Simulation summary

| Formula | Symmetry | Functional | Volume [Å³/atom] |
|---|---|---|---|
| Pb2Gd2O7 | Fd-3m | r2SCAN | 14.1 |
| tetragonal Ti-Mn-Ir-Al compound TiMn$_{3}$Ir$_{2}$Al$_{2}$ | No. 115 | r2SCAN | 14.1 |